compound & symmetry & case & method & remark & magnetization M [μB per atom] \\
\hline
VPd5 & Cmmm & -2.4% biaxial strain in the (100) plane & DFT-LDA & - & 0.11 \\
Ni$_{4}$Pt$_{3}$Co & Imm2, #44 & -1% biaxial strain in the (100) plane & r2SCAN meta-GGA & - & 0.82 \\
Sn$_{2}$Mn$_{2}$Yb & I4/mmm, #139 & - & r2SCAN meta-GGA & not the ground state; 4f moments left out & 1.60 \\
In$_{4}$NiGdGe$_{2}$ & R$\bar{3}$m, #166 & - & GGA-PBEsol & - & 0.87 \\